Task: estimate the PBE+D3(BJ) result for In7P4As3 in Cm (remark: doubtful: the gap is so narrow that the bands may be inverted).
Answer: m_e* 0.02 m_0

Q: What does PBEsol give for TaWS4 in P-3m1?
A: The mean density of states in a window of roughly ±0.4 eV centred on E_F is 0.316 states/eV per atom.

Task: estimate the r2SCAN result for MoCrO6 in Amm2.
Answer: m_e* 0.89 m_0

Q: What does r2SCAN+rVV10 give for MnFePtNi in Pmmm?
A: The mean density of states in a window of roughly ±0.2 eV centred on E_F is 0.524 states/eV per atom, the ⟨v_F⟩ is 4.676 10⁵ m/s, the degree of spin polarisation around E_F is -33.90 % and the largest single-site spin moment (m_max) is 3.829 μ_B.

Q: What does PET-OMAD-S (machine-learned potential) give for SrCu2As2 in P-3m1?
A: The heat of formation is -0.4 eV/atom.

Q: What does PBE+D3 give for Cd4HgTe5 in Imm2?
A: The heat of formation is -0.3 eV/atom.

Q: What does HSE06@PBE give for In7Te10 in R32 ((11-20)-plane biaxial strain: +1.2%)?
A: The theoretical E_gap is 1.7 eV.

Task: estimate the HSE06@PBE result for Ga4Al2P5Sb in Cm ((010) plane strained biaxially by +1.6%, remaining dimensions unchanged).
Answer: theoretical minimum direct energy gap 1.199 eV